Calculated properties

With PBEsol0, we obtain for Rb2PdH6 (space group Fm-3m) (+1% biaxial strain in the (001) plane, other dimensions held) a calculated direct gap E_g,dir of 5.207 eV, a total energy per atom referenced to zero strain of 0.366 meV/atom and a mean in-plane stress (negative in compression) of 0.348 GPa.
With PBE0, we obtain for tetragonal CHN (space group I4mm) (at 2 GPa) a calculated direct gap E_g,dir of 8.970 eV.
Calculations on Ba4Au2BiP (space group Pmmm) with DFT-HSE06 yield a calculated direct gap E_g,dir of 0.678 eV.
With DFT-PBEsol, we obtain for SrTe₃ (space group P-42₁m) a calculated direct gap E_g,dir of 0.840 eV.
Calculations on barium chromate (space group I4₁/a) (uniaxial strain ε = -1% along [100]) with LAK yield a calculated direct gap E_g,dir of 2.870 eV. Experiment gives unstrained BaCrO4 (Pnma) a band gap of 2.63 eV.
With DFT-HSE06, we obtain for LaBaO₂Br (space group I4mm) (cell parameters taken from LaPbO₂Br) a calculated direct gap E_g,dir of 4.899 eV.
With GW (G₀W₀@PBEsol), we obtain for C₄HN₅ (space group P2₁/c) (uniaxial strain ε = +1% along [100]) a calculated direct gap E_g,dir of 6.627 eV.
Calculations on C₂H₂Cl₄ (space group P2₁/c) with r2SCAN+rVV10 yield a calculated direct gap E_g,dir of 5.464 eV.
Calculations on Zr2TiPtS8 (space group P2/m) (+2.4% uniaxial strain along [010]) with HSE06+D3 yield a calculated direct gap E_g,dir of 1.484 eV, a total energy per atom referenced to zero strain of 5.176 meV/atom and a uniaxial tensile stress (negative in compression) of 3.343 GPa.
With RS-DDH, we obtain for ZnBr3 (space group C2) (on the lattice of CdBr3) a calculated direct gap E_g,dir of 4.631 eV.
Calculations on Al7GaP2As6 (space group Pmm2) with DFT-HSE06 yield a calculated direct gap E_g,dir of 2.074 eV.
With HSE06+D3, we obtain for SiSeS (space group Pccm) a calculated direct gap E_g,dir of 3.531 eV and an energy per atom referenced to the Pbcm-ordered phase with 33% unlike pairs of 5.807 meV/atom.